Calculated properties

r2SCAN meta-GGA gives orthorhombic AlZn2PdRh2Zr3 (space group Amm2, no. 38) a stiffness coefficient c44 of 43.7 GPa, a stiffness coefficient c55 of 62.8 GPa and a stiffness coefficient c66 of 69.8 GPa.